First-principles data

| Formula | Case | Method | Remark | Shift in adsorption energy vs. the clean surface (positive if weaker) [eV] |
|---|---|---|---|---|
| HCOO adsorbed on Ru(0001) precovered with 0.6 cymene per nm² | 1.59 nm² cell, cymene: p-cymene | optB88-vdW//rev-vdW-DF2 | the same calculation in rev-vdW-DF2 missed its lab check on clean surfaces; the clean surface's cell may differ in width | -0.05 |
| CO2 on O/Rh(211) at an O precoverage of 15.0 atoms/nm² | 1.07 nm² cell | rev-vdW-DF2 | this method missed its lab check on clean surfaces; the surface itself rearranges; the search may have missed a lower arrangement of the layer; it binds differently on the clean surface | 0.46 |